First-principles data

| Compound | Functional | Remark | Result |
|---|---|---|---|
| reaction MoH2(cyclo[CCHCHCHCH])(Cp)* → MoH2(Cp)* + cyclo[CCHCHCHCH]* on Si-terminated hexagonal MoSi2(10-11) | rev-vdW-DF2 | - | transition-state Mo–C bond length for the bond being broken 2.92 angstrom; magnitude of the TS imaginary frequency with the slab atoms held fixed 173 cm⁻¹; net atomic Bader charges summed over the adsorbate in the transition state -1.16 e; zero-point energy contribution to the forward activation barrier -0.02 eV |
| scission of surface-bound Mo(CH2CHCHCH2)2 into surface-bound Mo(CH2CHCHCH2) and CH2CHCHCH2 on Mo(110) | rev-vdW-DF2 | the barrier may be too low, as DFT didn't follow the whole path; the barrier may be far too high, as the path may not begin at the reactant's lowest pose | transition-state Mo–C bond length for the bond being broken 3.44 angstrom; magnitude of the TS imaginary frequency with the slab atoms held fixed 84 cm⁻¹; net atomic Bader charges summed over the adsorbate in the transition state -2.17 e |